First-principles data

Formula  Space group  Case  Functional  Density of states within about 0.4 eV of the Fermi energy [states/eV per atom]
Pd13In3  Amm2, #38  -  vdW-DF-cx  0.866
Hf6CuGa2  P-62m  -  DFT-PBEsol  0.924
Ti2Ta5  I4/mmm, #139  neutral carbon interstitial defect (C(i)), 35-atom cell  DFT-HSE06  1.045
Co6HfZr2Si6  I4/mmm, #139  bismuth-for-silicon substitution (BiSi) (site 1 of 3), 16.7% Bi  r²SCAN+rVV10  0.588